First-principles data

Compound & System & Theory & Remark & Electron affinity [eV] \\
\hline
GeBiScTe₄ & two-dimensional (2D) nanosheet & LDA & doubtful & 4.99 \\